First-principles data

At the r²SCAN level, AlTi2N (P6_3/mmc) (MAX-phase structure, in tension along [2-1-10], other stresses relaxed) shows a lateral strain in the [0001] direction at 1% elongation of -0.3 %, a lateral strain in the [0001] direction at 2.5% elongation of -0.6 %, a lateral strain in the [0001] direction at 5% elongation of -1.3 %, a lateral strain in the [0001] direction at 7.5% elongation of -1.8 %, a lateral strain in the [0001] direction at 10% elongation of -2.5 % and a lateral strain in the [0001] direction at 12.5% elongation of -3.1 %.